Computed values

| Compound | Symmetry | Theory | Elastic shear modulus [GPa] | Young's modulus [GPa] |
|---|---|---|---|---|
| Ge2Li2Mo9O24Y2 | R3m | r2SCAN | 36 | 93 |
| YMn2Cm2O4NCl2 | P-4m2 | r2SCAN | 33 | 85 |
| H2Mg2O5Si | P31m | r2SCAN+rVV10 | 36 | 95 |
| In2Te4V | P-3m1 | r2SCAN+rVV10 | 15 | 39 |